- Zn2SSe (R3m): PET-OMat-S (machine-learned potential) volume 21.9 A^3/atom
- TiHfGe2Si2 (#22): MACE-MPA-0 (machine-learned potential) volume 15.9 A^3/atom